Calculated properties

[r²SCAN] potassium bismuth tungstate (KBiW2O8) [No. 15], 600 K: third- to second-order force ratio F_3/F_2 in percent at classical thermal displacements = 21, percentage contribution of four-phonon processes to the scattering of heat-carrying phonons = 23, off-diagonal contribution to lattice thermal conductivity in percent = 53